| Compound | Case | Method | Remark | Result |
|---|---|---|---|---|
| substitutional F at the Ni site 4.0 Å below the Ni/Si-terminated NiSi(111) surface | cell edges b₀ < a₀ < c₀, F sits off the site in the optimized structure | rev-vdW-DF2 | this method missed its lab check on pure metals | substitutional defect formation energy E_f (F source: gaseous HF − ½ H₂, Ni sink: ferromagnetic solid Ni) 3.05 eV |
| Sn in place of one Si atom in the top plane of the Si-terminated MnP-type RhSi(011) surface | indexed with b < a < c | rev-vdW-DF2 | this method missed its lab check on pure metals | E_sub (Sn replacing Si, solid α-Sn and solid Si references) 0.18 eV; E_seg (vs. equivalent site 4.2 Å deep, negative when this site is preferred) -1.35 eV |
| Mo in place of one Rh atom in the top plane of the stepped Rh(211) surface | - | r²SCAN+rVV10 on rescaled rev-vdW-DF2 geometries | the same calculation in rev-vdW-DF2 missed its lab check on pure metals; the slab may have a lower magnetic state | ΔE_sub (Mo from Mo(s), Rh to Rh(s)) -0.21 eV; E_seg (vs. equivalent site 4.5 Å deep, negative when this site is preferred) 0.63 eV |
| substitutional C on one Al site 1.1 Å below the Al-terminated Al₃Ta(110) surface | C moves off-site on relaxation | BEEF-vdW on rescaled rev-vdW-DF2 geometries | the same calculation in rev-vdW-DF2 missed its lab check on pure metals | substitution energy of C for Al (C referenced to gas-phase CH₄ minus 2 H₂, Al to solid Al) 3.77 eV; E_seg (vs. equivalent site 4.0 Å deep, negative when this site is preferred) 0.40 eV |
| one S dopant at a first-layer W lattice site of the W(100) slab | S moves off-site on relaxation | RPBE on rescaled rev-vdW-DF2 geometries | the same calculation in rev-vdW-DF2 missed its lab check on pure metals; metastable, as the impurity lies over 1 eV lower away from the site | E_f(S_W) referenced to H₂S(g) − H₂(g) and solid W -1.51 eV; E_seg (vs. equivalent site 4.6 Å deep, negative when this site is preferred) -4.80 eV |
| single Hf-for-Pt substitution 4.0 Å under the terminating Si plane of PtSi(011) | indexed with b < a < c | BEEF-vdW on rescaled rev-vdW-DF2 geometries | the same calculation in rev-vdW-DF2 missed its lab check on pure metals | ΔE_sub (Hf from Hf(s), Pt to Pt(s)) 0.69 eV |
| single germanium solute atom on a substitutional site 4.2 Å below the (0001) surface of ruthenium | - | r²SCAN+rVV10 on rescaled rev-vdW-DF2 geometries | the same calculation in rev-vdW-DF2 missed its lab check on pure metals | ΔE_sub (Ge from Ge(s), Ru to Ru(s)) 0.23 eV |
| B substituting for one Ru atom at a depth of 0.2 Å in Ru/Si-terminated RuSi(110) (CsCl structure) | B moves off-site on relaxation | rev-vdW-DF2 | this method missed its lab check on pure metals | ΔE for host + BH₃(g) → host with B in place of one Ru + 3/2 H₂(g) + Ru(s) 1.11 eV; E_seg (vs. equivalent site 4.2 Å deep, negative when this site is preferred) -1.57 eV |
| Na_Ta substitutional defect in amorphous TaC | unweighted average over sites | RPBE on r²SCAN geometries | not checked against measurements; a learned potential made the glass | energy of substitution with Na and Ta chemical potentials taken from the bulk elements 2.61 eV |
| F in place of one Ni atom 2.0 Å below the ferromagnetic Ni(111) surface | - | rev-vdW-DF2 | this method missed its lab check on pure metals | substitutional defect formation energy E_f (F source: gaseous HF − ½ H₂, Ni sink: ferromagnetic solid Ni) 2.89 eV; E_seg (vs. equivalent site 4.0 Å deep, negative when this site is preferred) -0.14 eV |
| one Ta dopant at a first-layer Ir lattice site of the Ir(111) slab | - | BEEF-vdW on rescaled rev-vdW-DF2 geometries | the same calculation in rev-vdW-DF2 missed its lab check on pure metals | ΔE_sub (Ta from Ta(s), Ir to Ir(s)) -1.85 eV; E_seg (vs. equivalent site 4.4 Å deep, negative when this site is preferred) 0.37 eV |
| Sn_Ru substitutional defect in amorphous Ru₃₇Ta₃₇N₂₆ | unweighted average over sites | PBEsol on r²SCAN geometries | not checked against measurements; a learned potential made the glass; only 2 sites gave a value | energy of substitution with Sn and Ru chemical potentials taken from the bulk elements 0.37 eV |
| single aluminum solute atom on a substitutional site 2.2 Å below the (110) surface of tantalum | - | RPBE on rescaled rev-vdW-DF2 geometries | the same calculation in rev-vdW-DF2 missed its lab check on pure metals | ΔE_sub (Al from Al(s), Ta to Ta(s)) -0.08 eV; E_seg (vs. equivalent site 4.6 Å deep, negative when this site is preferred) 0.27 eV |
| S in place of one Sc atom 0.2 Å below the Al/Sc-terminated Al3Sc(111) surface | S relaxes off the site | RPBE on rescaled rev-vdW-DF2 geometries | the same calculation in rev-vdW-DF2 missed its lab check on pure metals | E_f(S_Sc) referenced to H₂S(g) − H₂(g) and solid Sc 1.00 eV; E_seg (vs. equivalent site 4.9 Å deep, negative when this site is preferred) -1.77 eV |
| single zinc solute atom on a substitutional site 3.9 Å below the (100) surface of palladium | - | BEEF-vdW on rescaled rev-vdW-DF2 geometries | the same calculation in rev-vdW-DF2 missed its lab check on pure metals | ΔE_sub (Zn from Zn(s), Pd to Pd(s)) -1.50 eV |
| single Hf-for-Ni substitution 3.8 Å under the terminating Si plane of NiSi₂(111) | - | r²SCAN+rVV10 on rescaled rev-vdW-DF2 geometries | the same calculation in rev-vdW-DF2 missed its lab check on pure metals; a whole plane shifted sideways, so it may depend on the slab's size; metastable, as a structure with a displaced host atom lies lower | substitution energy ΔE_sub (Hf source: solid Hf, Ni sink: bulk ferromagnetic Ni) 3.27 eV |
| B in place of one Ti atom 1.3 Å below the Al-terminated γ-TiAl(110) surface | indices of the four-atom cell | r²SCAN+rVV10 on rescaled rev-vdW-DF2 geometries | the same calculation in rev-vdW-DF2 missed its lab check on pure metals; the slab may have a lower magnetic state; metastable, as a structure with a displaced host atom lies lower | ΔE for host + BH₃(g) → host with B in place of one Ti + 3/2 H₂(g) + Ti(s) 1.06 eV; E_seg (vs. equivalent site 4.2 Å deep, negative when this site is preferred) 0.17 eV |
| single ruthenium solute atom on a substitutional site 2.3 Å below the (111) surface of platinum | - | RPBE on rescaled rev-vdW-DF2 geometries | the same calculation in rev-vdW-DF2 missed its lab check on pure metals | ΔE_sub (Ru from Ru(s), Pt to Pt(s)) 0.02 eV; E_seg (vs. equivalent site 4.6 Å deep, negative when this site is preferred) 0.01 eV |
| single magnesium solute atom on a substitutional site 1.4 Å below the (100) surface of molybdenum | - | r²SCAN+rVV10 on rescaled rev-vdW-DF2 geometries | the same calculation in rev-vdW-DF2 missed its lab check on pure metals | ΔE_sub (Mg from Mg(s), Mo to Mo(s)) 1.15 eV |
| Cl in place of one N atom in the top plane of the TiN(100) surface | Cl moves off-site on relaxation | r²SCAN+rVV10 on rescaled rev-vdW-DF2 geometries | the same calculation in rev-vdW-DF2 missed its lab check on pure metals; run without spin, though it may be magnetic | substitution energy (Cl taken from gaseous HCl minus ½ H2, N returned to gaseous NH3 minus 3/2 H2) -0.18 eV; E_seg (vs. equivalent site 4.3 Å deep, negative when this site is preferred) -4.86 eV |
| Ni in place of one Si atom 3.1 Å below the Si-terminated C54-TiSi2(111) surface | axes a < b < c | BEEF-vdW on rescaled rev-vdW-DF2 geometries | the same calculation in rev-vdW-DF2 missed its lab check on pure metals; the clean surface is partly reconstructed; run without spin, though it may be magnetic | energy of substituting an atom from ferromagnetic solid nickel for silicon, with the removed atom going to solid silicon 0.40 eV; E_seg (vs. equivalent site 4.4 Å deep, negative when this site is preferred) -0.28 eV |
| single I_Al defect in the first atomic layer of NiAl(110) (Al/Ni termination) | I moves off-site on relaxation | RPBE on rescaled rev-vdW-DF2 geometries | the same calculation in rev-vdW-DF2 missed its lab check on pure metals; metastable, as the impurity lies lower away from the site | substitution energy of I for Al (I referenced to gas-phase HI minus ½ H₂, Al to solid Al) 0.91 eV; E_seg (vs. equivalent site 4.2 Å deep, negative when this site is preferred) -4.07 eV |
| substitutional Sb on one Si site 6.1 Å below the Si-terminated CoSi₂(111) surface | - | r²SCAN+rVV10 on rescaled rev-vdW-DF2 geometries | the same calculation in rev-vdW-DF2 missed its lab check on pure metals; the thin clean slab is slightly more stable with its upper planes slid | ΔE for host + SbH₃(g) → host with Sb in place of one Si + 3/2 H₂(g) + Si(s) 0.38 eV |
| Pt_W substitutional defect in amorphous WN | unweighted average over sites | r²SCAN | not checked against measurements; a learned potential made the glass | energy of substitution with Pt and W chemical potentials taken from the bulk elements 1.41 eV |